{"compound": "Au4PbGeP4", "space_group": "No. 38", "method": "vdW-DF2", "formation energy [eV per atom]": 0.0}
{"compound": "CoFe3B4", "space_group": "Pm", "method": "revPBE", "remark": "doubtful: it includes the strain energy of another functional's geometry", "formation energy [eV per atom]": -0.3}
{"compound": "PtCoSi", "space_group": "F-43m", "method": "r2SCAN", "remark": "doubtful: it includes the strain energy of another functional's geometry", "formation energy [eV per atom]": 0.0}
{"compound": "ZrMoC", "space_group": "No. 157", "method": "PET-MAD-S 1.6 (machine-learned potential)", "formation energy [eV per atom]": -0.5}